Simulation summary

We ran HISS on Eu substituting for La (Eu_La) in La2 Lu1 O6 Y1 in P21/c (substitution level 1/8) (remark: doubtful) and found that its computed widest DOS gap near the Fermi level EF is 4.469 eV. We ran PBEsol on a (010)-oriented In1 S1 Te1 surface in Cmcm (13.8 Å slab) and found that its vacuum work function is 5.89 eV. When Sb substituting for Co in PtCoO2 in R-3m (1 in 7) is calculated with HSEsol, the electronic DOS in a window of about ±0.4 eV centered on the Fermi energy is 0.326 states/eV per atom. We ran PBEsol on Y2PtAl in P4/mmm (remark: without LO-TO splitting) and found that its top zone-centre optical mode is 236 1/cm.